First-principles data

Formula & Symmetry & System & Functional & Remark & Result \\
\hline
LaPtRhGe$_2$ & - & slab model of the (100) surface, ~8 Å thick, indexed on the ordered crystal's axes, outermost Pt replaced by Ni & optB88-vdW & - & density of states within about 0.2 eV of the Fermi level 0.673 states/eV per atom \\
YTiNbIr$_2$ & #119 & (100) face, film thickness 4.3 Å & LDA & - & density of states within about 0.2 eV of the Fermi level 0.916 states/eV per atom \\
YScPd$_4$Sn$_2$ & #166 & - & PBEsol & - & density of states within about 0.2 eV of the Fermi level 0.499 states/eV per atom; shear modulus (Hill average) 32.33 GPa; Young's modulus (Hill average) 89.22 GPa; elastic constant C11 200.9 GPa; elastic constant C12 108.6 GPa; elastic constant C13 97.30 GPa \\
TaPdTe$_5$ & #63 & isolated sheet, 1 layer thick & HSE06+D3(BJ) & - & density of states within about 0.2 eV of the Fermi level 0.257 states/eV per atom \\
NiAu & #129 & (100) face, film thickness 11.3 Å & PBEsol & - & density of states within about 0.2 eV of the Fermi level 1.283 states/eV per atom; spin polarisation near the Fermi level -68.38 %; largest spin moment on one atom 0.690 μB \\
HfTa$_2$Al$_2$ & - & slab model of the (100) surface, ~11 Å thick, indexed on the ordered crystal's axes, outermost Al replaced by Mg & PBEsol & - & density of states within about 0.2 eV of the Fermi level 1.065 states/eV per atom \\
Ti$_3$Ru & #63 & (010) face, film thickness 8.8 Å & PBEsol & - & density of states within about 0.2 eV of the Fermi level 1.147 states/eV per atom \\
BaIrRhB2 & I-4m2 & (100) surface, 7.8 Å film & r²SCAN+SOC & - & density of states within about 0.2 eV of the Fermi level 0.323 states/eV per atom \\
Au2Ag3 & C2/m & (001) surface, 13.6 Å film & HSE06 & - & density of states within about 0.2 eV of the Fermi level 0.223 states/eV per atom \\
Rh$_3$Ga & #221 & (111) face, film thickness 10.9 Å & HSE12s & - & density of states within about 0.2 eV of the Fermi level 0.588 states/eV per atom \\
ZrTi$_2$C$_3$ & #139 & (110) face, film thickness 8.9 Å & HISS & - & density of states within about 0.2 eV of the Fermi level 0.103 states/eV per atom \\
Nb$_3$Se$_4$ & #176 & (0001) face, film thickness 3.4 Å & MS0 & - & density of states within about 0.2 eV of the Fermi level 0.791 states/eV per atom \\
TiWCu & #129 & (100) face, film thickness 7.8 Å & PBEsol & - & density of states within about 0.2 eV of the Fermi level 0.960 states/eV per atom \\
ordered Sn$_{0.5}$Ge$_{3.5}$C & #119 & (100) face, film thickness 5.6 Å & HISS & doubtful: the cells may differ in a second way, such as a distortion that only some of them made, so their differences needn't come from the stated change & density of states within about 0.2 eV of the Fermi level 0.275 states/eV per atom \\
CaMgIn & #62 & (001) face, film thickness 8.7 Å & r2SCAN & - & density of states within about 0.2 eV of the Fermi level 0.842 states/eV per atom \\
CoNi2Te2 & Ibam & (010) surface, 5.2 Å film & r2SCAN & - & density of states within about 0.2 eV of the Fermi level 1.118 states/eV per atom \\
Ti$_5$WCo$_4$ & #123 & (110) face, film thickness 8.5 Å & HSE06 & - & density of states within about 0.2 eV of the Fermi level 0.530 states/eV per atom \\
ZrAu$_2$Al$_2$ & #129 & (100) face, film thickness 6.1 Å & HSE06 & - & density of states within about 0.2 eV of the Fermi level 0.487 states/eV per atom \\
Pt$_4$In & - & slab model of the (100) surface, film thickness ~9 Å, {310}-oriented with respect to the parent cubic axes & HSE06 & - & density of states within about 0.2 eV of the Fermi level 0.453 states/eV per atom \\
MoPd$_3$ & #139 & (100) face, film thickness 5.7 Å & vdW-DF3-opt2 & - & density of states within about 0.2 eV of the Fermi level 1.290 states/eV per atom \\
Au$_5$Cu & #189 & (10$\bar{1}$0) face, film thickness 12.7 Å & r²SCAN-L & - & density of states within about 0.2 eV of the Fermi level 0.266 states/eV per atom \\
Ni3CuSn3 & Cm & (010) surface, 10.1 Å film & TM & - & density of states within about 0.2 eV of the Fermi level 0.697 states/eV per atom \\
Au3Sb2 & Pbam & (010) surface, 16.8 Å film & MVS & doubtful & density of states within about 0.2 eV of the Fermi level 0.353 states/eV per atom \\
Sc$_6$RuP$_2$ & #189 & - & HSEsol+SOC & - & density of states within about 0.2 eV of the Fermi level 0.924 states/eV per atom \\
BaLa$_3$ & #123 & - & HSE06 & - & density of states within about 0.2 eV of the Fermi level 1.331 states/eV per atom; mean Fermi velocity 3.285 10⁵ m/s \\
Ta$_4$MoCr & #123 & (110) face, film thickness 4.5 Å & r²SCAN+rVV10 & doubtful & density of states within about 0.2 eV of the Fermi level 1.112 states/eV per atom \\
Hf$_4$NiSn & #124 & (101) face, film thickness 8.4 Å & optB86b-vdW & - & density of states within about 0.2 eV of the Fermi level 1.145 states/eV per atom \\
Ba$_2$Sr$_3$Ca$_4$ & #12 & (001) face, film thickness 8.6 Å & PBEsol & - & density of states within about 0.2 eV of the Fermi level 1.452 states/eV per atom \\
Fe$_6$AlSi$_5$ & #71 & (001) face, film thickness 11.7 Å & PBEsol & - & density of states within about 0.2 eV of the Fermi level 0.743 states/eV per atom \\
Fe$_8$Si & #139 & (100) face, film thickness 10.9 Å & rMS-RPBEl & - & density of states within about 0.2 eV of the Fermi level 0.968 states/eV per atom; spin polarisation near the Fermi level 0.34 %; largest spin moment on one atom 2.933 μB \\
Ni$_3$Au$_2$CuSn$_6$ & #162 & (11$\bar{2}$0) face, film thickness 7.0 Å & HSE06 & - & density of states within about 0.2 eV of the Fermi level 0.433 states/eV per atom \\
ordered Hf$_{0.25}$Zr$_{0.25}$Ti$_{0.5}$N & #166 & (11$\bar{2}$0) face, film thickness 4.7 Å & BLYP & - & density of states within about 0.2 eV of the Fermi level 0.622 states/eV per atom \\